AlMo3 (Pm-3n, cubic), Cr3Si prototype, fully relaxed shear in the (011)[100] slip system | r2SCAN | smallest molybdenum–aluminum separation at maximum stress between atoms that were neighbours at zero strain 2.58 Å | longest Mo-Al distance at maximum stress among pairs that are neighbours in the undeformed lattice 3.05 Å | minimum Mo–Mo distance at maximum stress among atoms that are neighbors in the unstrained crystal 2.52 Å | d_max(Mo–Mo) at peak stress over the neighbour pairs of the undeformed lattice 2.59 Å